Computed values

TlAlW2O8 (P-3m1) by EV93 (remark: doubtful) → electron effective mass m* 3.20 m0